{"formula": "Ta2CrCa2O8", "sg": "P-1", "xc": "r2SCAN+U", "C24 [GPa]": -18.9, "C25 [GPa]": -6.2, "C26 [GPa]": 15.9, "C34 [GPa]": -11.2, "C35 [GPa]": 28.0, "C36 [GPa]": 10.6}